Computed values

PET-OMAD-S (machine-learned potential) run on PtIr₂Zr [P4/mmm] finished: cell volume per atom = 15 A^3/atom